The (11-20) surface of KZn4P3 [R-3m] (4.0 Å film) was studied in LDA, where its conduction band minimum below the vacuum level equals 2.75 eV. the CsAuClF₂(0 1 0) surface [C2/m] (9.8 Å film) was studied in SCAN+rVV10, where its conduction band minimum below the vacuum level equals 5.00 eV. Within HSE06, a nanosheet of ZrTeHI (remark: doubtful) is found to have a conduction band minimum below the vacuum level of 2.40 eV. Within r2SCAN, the GaAl₄As₂Sb₃(1 0 0) surface [I4̄m2] (6.3 Å film) is found to have a conduction band minimum below the vacuum level of 4.87 eV. Within r2SCAN, a Rh atom occupying a Co lattice site in a sheet of AuCoF₆ (1 in 4) is found to have a conduction band minimum below the vacuum level of 7.40 eV. Within HSE06+D3(BJ), a nanosheet of PbCdBr₂I₂ [C2/m] (2 layers) is found to have a conduction band minimum below the vacuum level of 3.45 eV. Within HISS, the CdZn₂SSe₂(1 0 0) surface [I4̄m2] (10.0 Å film) is found to have a conduction band minimum below the vacuum level of 3.64 eV. the ScBi₂S₄Cl(0 1 0) surface [C2/m] (7.8 Å film) was studied in vdW-DF-cx, where its conduction band minimum below the vacuum level equals 4.51 eV. Within r2SCAN+SOC, the HgBiAs(112̄0) surface [P3m1] (8.2 Å film) is found to have a conduction band minimum below the vacuum level of 3.83 eV. The (110) surface of rock-salt SrS [Fm-3m] (10.6 Å film) was studied in MS2, where its conduction band minimum below the vacuum level equals 1.76 eV. Within r2SCAN+D3(BJ)-ATM, the HgTl₂SnI₄(0 1 0) surface [C2/m] (11.6 Å film) is found to have a conduction band minimum below the vacuum level of 3.58 eV. the NaMg₂AlS₄(1 0 0) surface [I4̄2m] (15.0 Å film) was studied in HISS, where its conduction band minimum below the vacuum level equals 3.50 eV. the SrAgBi(0 0 1) surface [P4/nmm] (7.5 Å film) was studied in TASK, where its conduction band minimum below the vacuum level equals 1.43 eV. The (010) surface of Ge6TeSe5 [Cm] (17.8 Å film) was studied in LAK, where its conduction band minimum below the vacuum level equals 4.06 eV. Within r2SCAN, the (11-20) surface of InAuSb2 [P3m1] (6.4 Å film) is found to have a conduction band minimum below the vacuum level of 4.67 eV. Within r2SCAN, the Sn₂Te₅(0 1 0) surface [C2/m] (4.3 Å film) is found to have a conduction band minimum below the vacuum level of 3.90 eV. the Sc₃NO₃(0 1 0) surface [P2₁/m] (7.8 Å film) was studied in LDA, where its conduction band minimum below the vacuum level equals 3.46 eV. the NaSr₃Sb₂H(1 0 0) surface [Immm] (4.7 Å film) was studied in HISS, where its conduction band minimum below the vacuum level equals 1.39 eV. Within sX-LDA, the (010) surface of InGaAsSb [Cm] (6.5 Å film) is found to have a conduction band minimum below the vacuum level of 4.72 eV. Within PBEsol, the Cs₅HBr₄(1 0 0) surface [I4/mmm] (10.1 Å film) is found to have a conduction band minimum below the vacuum level of 1.32 eV. A (11-20) film of MgSn2As2 (about 8 Å thick (on the ordered crystal's own axes), with Ge for the outermost Sn) was studied in BEEF-vdW, where its conduction band minimum below the vacuum level equals 4.81 eV. Within HSE06, a (10-10) film of Rb2AgRhCl6 (about 12 Å thick (on the ordered crystal's own axes)) is found to have a conduction band minimum below the vacuum level of 2.95 eV. The (100) surface of KSmPdO3 [C2/m] (6.3 Å film) was studied in HSE06, where its conduction band minimum below the vacuum level equals 1.57 eV. The (001) surface of Cs2AgCl [Cmcm] (14.6 Å film) was studied in HISS, where its conduction band minimum below the vacuum level equals 1.75 eV.